First-principles data

We ran SCAN+rVV10 on PtSnS<sub>2</sub>Se<sub>2</sub> [P-6m2, hexagonal] and found that its calculated band gap E<sub>g</sub> is 0.00 eV.
We ran WC on VWTa<sub>2</sub>C<sub>4</sub> [Pmm2, orthorhombic] and found that its calculated band gap E<sub>g</sub> is 0.00 eV.
We ran PBEsol+DMFT on SnGa<sub>2</sub>Ni<sub>2</sub> [P-3m1, trigonal] (-4.5% biaxial strain in the (0001) plane) and found that its calculated band gap E<sub>g</sub> is 0.00 eV.
When Ge<sub>2</sub>SiN<sub>4</sub> [Imma, orthorhombic] (-0.75% biaxial strain in the (001) plane) is calculated with PBE0, the calculated band gap E<sub>g</sub> is 4.38 eV.